According to rev-vdW-DF2, the bond-breaking step that turns adsorbed RuH(PF$_{3}$)$_{4}$ into adsorbed Ru(PF$_{3}$)$_{4}$ plus hydrogen adatom on Al/Ru-terminated RuAl(110) (remark: the barrier may be too low, as DFT didn't follow the whole path) has a Ru-H distance in the transition state (breaking bond) of 2.43 Å, a magnitude of the transition state's imaginary frequency (rigid slab) of 284 cm-1, a net Bader charge on the adsorbate in the transition state of -1.25 e and a zero-point correction to the forward barrier of -0.02 eV.

At the rev-vdW-DF2 level, the elementary step RuHF₄* + H* → RuF₄* + H₂* on Ru(0001) (remark: the saddle has no imaginary mode on a rigid slab) shows a Ru-H distance in the transition state (breaking bond) of 2.59 Å, a H-H distance in the transition state (forming bond) of 0.93 Å, a net Bader charge on the adsorbate in the transition state of -1.17 e and a zero-point correction to the forward barrier of -0.02 eV.